We ran DFT (r2SCAN) on Cd5OTe4 in I-4m2 (-3.6% uniaxial strain along [001]) and found that its average strain perpendicular to the loading direction is 1.281 %. We ran DFT (r2SCAN) on trigonal Ni₂In₃ in P-3m1 (+0.75% uniaxial strain along [11-20]) and found that its average strain perpendicular to the loading direction is -0.219 %. When MgTiF6 in P-31c (+3% uniaxial strain along [0001]) is calculated with hybrid DFT (HSE06), the average strain perpendicular to the loading direction is -0.700 %. We ran DFT (r2SCAN) on rhombohedral Pb₃MgSe₄ in R-3m (-1.5% uniaxial strain along [1-100]) and found that its average strain perpendicular to the loading direction is 0.477 %. We ran DFT (r2SCAN) on Zr3Pd5 in P4/mmm (+1.5% uniaxial strain along [110]) and found that its average strain perpendicular to the loading direction is -0.387 %. We ran HSE06+D3 on trigonal Hf₄SnS₃Se₇ in P3m1 (+0.8% uniaxial strain along [1-100]) and found that its average strain perpendicular to the loading direction is -0.156 %. We ran DFT (r2SCAN) on hexagonal CrV₂WN₄ in P-6m2 (+1.5% uniaxial strain along [0001]) and found that its average strain perpendicular to the loading direction is -0.299 %. We ran DFT (PBEsol) on rhombohedral Cs₂SnGeI₆ in R3m (+2% uniaxial strain along [11-20]) and found that its average strain perpendicular to the loading direction is -0.646 %. We ran hybrid DFT (HSE06) on rhombohedral In₂Al₅P₅Sb₂ in R3m (+1.5% uniaxial strain along [11-20]) and found that its average strain perpendicular to the loading direction is -0.379 %. We ran r2SCAN+rVV10 on Ge3SiC4 in P-6m2 (+2% uniaxial strain along [11-20]) and found that its average strain perpendicular to the loading direction is -0.406 %. When Sr3Ge2O7 in I4/mmm (+1.5% uniaxial strain along [110]) is calculated with DFT (r2SCAN), the average strain perpendicular to the loading direction is -0.285 %. When α-titanium(III) oxide (+3% uniaxial strain along [1-100]) is calculated with DFT (r2SCAN), the average strain perpendicular to the loading direction is -0.970 %. We ran hybrid DFT (HSE06) on tetragonal calcium titanate (-0.75% uniaxial strain along [110]) and found that its average strain perpendicular to the loading direction is 0.149 %. We ran DFT (r2SCAN) on Fe4Ni3 in I4/mmm (-2.4% uniaxial strain along [001]) and found that its average strain perpendicular to the loading direction is 0.931 %. We ran DFT (r2SCAN) on tetragonal V₂NbGa₂ in P4/mbm (-2.4% uniaxial strain along [110]) and found that its average strain perpendicular to the loading direction is 0.723 %. We ran DFT (r2SCAN) on rhombohedral AgInSe₂ (silver indium selenide) in R-3m (+2% uniaxial strain along [11-20]) and found that its average strain perpendicular to the loading direction is -0.598 %. We ran r2SCAN+D3(BJ) on trigonal NbMo₂S₃Se₃ in P3m1 (+1% uniaxial strain along [1-100]) and found that its average strain perpendicular to the loading direction is -0.233 %. We ran DFT (r2SCAN) on PdCuSn4 in P4/mmm (+1.5% uniaxial strain along [001]) and found that its average strain perpendicular to the loading direction is -0.538 %. We ran r2SCAN+D3(BJ) on CuSn2O3 in P4mm (-0.75% uniaxial strain along [110]) and found that its average strain perpendicular to the loading direction is 0.206 %. When tetragonal ZrIr₂SiGe in I4mm (-4.5% uniaxial strain along [001]) is calculated with DFT (r2SCAN), the average strain perpendicular to the loading direction is 1.412 %. We ran DFT (r2SCAN) on tetragonal La₈As₄Sb₃P in I4/mmm (+4.5% uniaxial strain along [001]) and found that its average strain perpendicular to the loading direction is -0.555 %. When brannerite-type zinc metavanadate (+2% uniaxial strain along [001]) is calculated with DFT (r2SCAN), the average strain perpendicular to the loading direction is 0.004 %. We ran hybrid DFT (HSE06) on hexagonal CsRbLa₂O₄ in P-6m2 (-3% uniaxial strain along [1-100]) and found that its average strain perpendicular to the loading direction is 0.835 %. When trigonal Y₂Pt₃PdAl₂ in P3m1 (-1.5% uniaxial strain along [0001]) is calculated with DFT (r2SCAN), the average strain perpendicular to the loading direction is 0.438 %. We ran DFT (r2SCAN) on Au2In4Sn in I4mm (-2.4% uniaxial strain along [001]) and found that its average strain perpendicular to the loading direction is 1.124 %. We ran r2SCAN+D3(BJ) on 1T-silicon ditelluride in P-3m1 (+1.2% uniaxial strain along [1-100]) and found that its average strain perpendicular to the loading direction is -0.425 %. We ran DFT (r2SCAN) on tetragonal InGa₂ in I4/mmm (+2% uniaxial strain along [100]) (remark: doubtful: the k-mesh, or the interpolation on it, may be too coarse) and found that its average strain perpendicular to the loading direction is -0.720 %. We ran DFT (r2SCAN) on ZrNbGa in I4/mmm (+3% uniaxial strain along [110]) and found that its average strain perpendicular to the loading direction is -0.511 %. We ran DFT (PBEsol) on tetragonal EuFCl in P4/nmm (+2% uniaxial strain along [001]) and found that its average strain perpendicular to the loading direction is -0.711 %. We ran hybrid DFT (HSE06) on CaSnTeO6 in P312 (+2% uniaxial strain along [1-100]) and found that its average strain perpendicular to the loading direction is -0.655 %. When tetragonal Ge₃SnSe₂Te₂ in P4mm (-0.8% uniaxial strain along [110]) is calculated with hybrid DFT (HSE06), the average strain perpendicular to the loading direction is 0.034 %. When ScCo2C in P6222 (-1.2% uniaxial strain along [1-100]) is calculated with DFT (r2SCAN), the average strain perpendicular to the loading direction is 0.392 %.